First-principles data

At the PBEsol level, IrNi₃Ag₆Al₂ (P3m1, #156) shows a density of states within about 0.4 eV of the Fermi level of 0.614 states/eV per atom.

According to r2SCAN+D3(BJ), C26H10F4S4 (P21/c) (at 1.5 GPa) has a longest distance from S to its first shell of neighbours of 1.757 Å and a change in volume of -8.013 %.

At the LDA level, ScHSSe (Cmc2₁, #36) (under biaxial strain of +3% in the (010) plane, other dimensions fixed) shows a theoretical band gap of 1.01 eV.

At the r2SCAN level, Ti₂W₂Co₂NiPt (Cmmm, #65) (under biaxial strain of -1% in the (001) plane) shows a volume of 13.4 Å³ per atom.

According to LDA, ZrS₂ (P6₃mc, #186) has an elastic constant C13 of 13.60 GPa, an elastic constant C33 of 48.65 GPa, an elastic constant C44 of 7.43 GPa and a Poisson's ratio (Hill average) of 0.272.

At the rev-vdW-DF2 level, CsLuCl₂Br₂ (R3m, #160) shows a hole mass (harmonic mean over directions) of 2.135 m_e.

According to SCAN, PbMg₂Se₂Te (P3m1, #156) has a volume of 25.0 Å³ per atom.

At the LDA level, NpS₂ (P4/nmm, #129) shows a density of states within about 0.2 eV of the Fermi level of 1.960 states/eV per atom, a spin polarisation near the Fermi level of 83.75 % and a largest spin moment on one atom of 3.186 μB.

At the r2SCAN level, CeAg₂In (P4₂/mmc, #131) shows a net magnetic moment of 0.32 μB per atom.

According to PBEsol, ErAgTe₂ (P4̄2₁m, #113) (P = 2 GPa) has a volume of 26.9 Å³ per atom.

According to r2SCAN, SrB2O3F2 (P31m) has an elastic constant C33 of 127.6 GPa, an elastic constant C44 of 50.10 GPa, a Poisson's ratio (Hill average) of 0.204, a longitudinal speed of sound in a polycrystal of 6.848 km/s, a transverse speed of sound in a polycrystal of 4.176 km/s and an elastic Debye temperature of 640.4 K.

At the MACE-MPA-0 (machine-learned potential) level, Mg₂CuInSe₄ (P1, #1) (P1 configuration, 50% heteroatomic pairs) shows a volume of 26.2 Å³ per atom.